4H-silicon carbide, substitutional ruthenium on the silicon site (RuSi), 4H polytype, hexagonal (h) Si site, neutral, 1e20 defects/cm³ by PBEsol (partly with r²SCAN force constants) + T-matrix and Boltzmann transport (remark: the same calculation in r2SCAN missed its lab check; from a small supercell, whose images affect the defect strongly) => mean phonon-defect scattering rate τ⁻¹ at 2 THz from the mass perturbation V_M alone 0.70 ns⁻¹, mean phonon-defect scattering rate τ⁻¹ at 3 THz from the mass perturbation V_M alone 5.2 ns⁻¹, mean phonon-defect scattering rate τ⁻¹ at 4 THz from the mass perturbation V_M alone 33 ns⁻¹, mean phonon-defect scattering rate τ⁻¹ at 6 THz from the mass perturbation V_M alone 300 ns⁻¹, mean phonon-defect scattering rate τ⁻¹ at 8 THz from the mass perturbation V_M alone 76 ns⁻¹, mean phonon-defect scattering rate τ⁻¹ at 12 THz from the mass perturbation V_M alone 60 ns⁻¹
bare silicon (001) surface with a 2×1 reconstruction, band of the Ge-H stretch of GeH bonded to three Si (one mode per cell) at the reacting site after the step SiH4(g) → SiH3* + H* (at neighbouring atoms of two dimers in one row (bare Ge and bare Ge)), 2.4 nm² cell by r²SCAN+rVV10 (remark: the product may have lower forms) => harmonic frequency 2059 cm-1, Morse-corrected vibrational frequency 1979 cm-1, harmonic band position after H → D exchange 1466 cm-1
clean Ru(0001), HfCl4 adsorbed on a full inhibitor layer of benzaldehyde (bound by benzaldehyde → C7H5O* + ½ H2; 2.5 per nm²), less one molecule per cell,, 1.57 nm² cell by r²SCAN+rVV10 => shortest adsorbate–surface Cl–Ru distance (Cl of the adsorbate, Ru of the surface) 2.53 Å, shortest Hf–O distance between the molecule and an inhibitor (Hf in the molecule, O in the inhibitor) 2.07 Å, h(Hf) of the precursor above the uppermost heavy atom of the unperturbed layer 1.8 Å, adsorbate net charge from Bader analysis -0.05 e
platinum silicide (PtSi) (Pnma), substitutional germanium on the silicon site (GeSi) by GGA-PBEsol (remark: not checked against measurements; the crystal distorts easily, so it may depend on the cell) => E_f − E_f,min for Ge sites, Pt-rich limit bounded by zero native defect formation energy 0.00 eV, E_f − E_f,min for Ge sites, Si-rich limit bounded by zero native defect formation energy 0.00 eV, ΔE_f relative to the most stable Ge site (midpoint chemical potentials) 0.00 eV
Zr5Ir3 (P63/mcm), r2SCAN structure by r²SCAN+SOC + Boltzmann transport with a constant relaxation time (remark: the same calculation in r2SCAN missed its lab check on Hall coefficients for a constant mean free path; so anisotropic that a polycrystal's value can lie far from the mean) => normal Hall coefficient at 295 K (low field along a, negative for n-type conduction) -0.796 ×10⁻¹⁰ m³/C, low-field ordinary Hall coeff. (295 K, B ∥ c, n-type negative) -48.4 ×10⁻¹⁰ m³/C, ordinary R_H at 295 K (low-field limit, directional average, negative if electron-like) -16.7 ×10⁻¹⁰ m³/C
a-SiO2 with 4.1 surface OH sites per nm², band of the Si-O stretch of OH bonded to Si (mixed with the motion of the slab's own bonds; 3 modes per cell) at the reacting site before the step O-H* + Si(nPr)(OMe)3 → O-Si(nPr)(OMe)2* + MeOH, 1.5 nm² cell by GGA-PBEsol (remark: such values missed their lab check in r2SCAN+rVV10; one small patch, and a learned potential made the glass; less sure, as it couples to atoms that were held) => intensity-weighted harmonic frequency ΣI_iω_i/ΣI_i 928 cm-1
gas-phase protolysis Ir(EtCp)(chd) + HCOOH → Ir(HCOO)(chd) + EtCpH, EtCpH: 1-ethylcyclopentadiene, chd: 1,3-cyclohexadiene by ωB97X-D3(BJ) => ΔS of reaction at 1 bar and 298 K 23.0 J/(mol K), zero-point energy correction to the reaction enthalpy -3.2 kJ/mol
cubic aluminum phosphide, substitutional beryllium on the aluminum site (BeAl) by HSE06 hybrid DFT => shortest Be–P bond length, q = 0 2.21 Å, displacement of Be from the lattice site in charge state 0 0.01 Å